According to r²SCAN+rVV10, bis(acetylacetonato)dicarbonylruthenium adsorbed on a full inhibitor layer of acetylacetone (enol) (bound by Hacac → C5H7O2* + ½ H2; 2.5 per nm²) on clean (0001) facet of Ru (1.57 nm² cell) (remark: the adsorbed precursor has a lower state, perhaps behind a barrier; the inhibitors move aside, over an unknown barrier) has a shortest carbon–ruthenium distance, from the molecule to the surface of 1.95 Å, an elevation of the precursor's Ru above the highest non-hydrogen atom of the undisturbed layer of -3.2 Å and a Bader net charge of the adsorbate of -1.42 e.